Calculated properties

| Crystal | Case | Method | Remark | Bare-substrate work function [eV] |
|---|---|---|---|---|
| bare CoSi2(111), ending in a Si-Co-Si trilayer | ordered monolayer of the phosphonic acid C4H11O3P (R-PO(OH)2 → RPO3H* + ½ H2, R = butyl), 4.1 molecules per nm², 2 per cell | r²SCAN+rVV10 on rev-vdW-DF2 geometries | not checked against measurements | 5.34 |
| unmodified titanium (0001) | ordered monolayer of the amine C18H39N (R-NH2 → RNH2*, R = octadecyl), 4.49 molecules per nm², 1 per cell | r²SCAN+rVV10 on rev-vdW-DF2 geometries | not checked against measurements; r2SCAN+rVV10's magnetism here may be an artefact | 4.62 |
| unmodified molybdenum (110) | ordered monolayer of the thiol C11H25NS (R-SH → RS* + ½ H2, R = 11-aminoundecyl), 3.58 molecules per nm², 1 per cell | optB88-vdW on rev-vdW-DF2 geometries | not checked against measurements; noisy by about 0.05 eV | 4.85 |
| bare RuO2(110) | ordered monolayer of the sulfonic acid C6H6O3S (R-SO3H → RSO3* + H*, R = phenyl, H* on a surface anion), 2.55 molecules per nm², 1 per cell | optB88-vdW on rev-vdW-DF2 geometries | not checked against measurements; r2SCAN+rVV10's magnetism here may be an artefact; noisy by about 0.05 eV | 5.75 |